First-principles data

A gain peak (mostly the rock of CH3 bonded to C) in the infrared difference spectrum (after less before, reacting groups only, field normal to the surface, 20 cm-1 line width) of the step Hf(NEtMe)4 → Hf(NEtMe)3* + NEtMe* on pristine (0001) face of beta-Si3N4 (in-plane cell area of 1.5 nm²) was studied in r2SCAN+rVV10 (remark: not checked against measurements; the product may have lower forms), where its increase in infrared intensity per cell (equivalent single line of the same height) equals 4.8 km/mol.
A gain peak (mostly the antisymmetric C-H stretch of CH3 bonded to N) in the infrared difference spectrum (after less before, reacting groups only, field normal to the surface, 20 cm-1 line width) of the step O-SiMe3* + SiH(NMe2)3 → O-SiH(NMe2)2* + SiMe3(NMe2) (earlier: SiMe3(NMe2) binds at O-H and loses NMe2 as HNMe2) on Q³ α-cristobalite SiO2(101) surface (4.9 SiOH nm⁻²) (in-plane cell area of 1.6 nm²) was studied in r2SCAN+rVV10 (remark: not checked against measurements; the product may have lower forms), where its increase in infrared intensity per cell (equivalent single line of the same height) equals 47 km/mol.
A gain peak (mostly the Ge-H stretch of GeH bonded to Ge and two Si) in the infrared difference spectrum (after less before, reacting groups only, field normal to the surface, 20 cm-1 line width) of the step Ge2H6(g) → Ge2H5* + H* (at the two atoms of one dimer (bare Ge and bare Ge)) on clean Si(001)-2×1 (2.4 nm² cell) was studied in r2SCAN+rVV10 (remark: not checked against measurements; the product may have lower forms), where its increase in infrared intensity per cell (equivalent single line of the same height) equals 21 km/mol.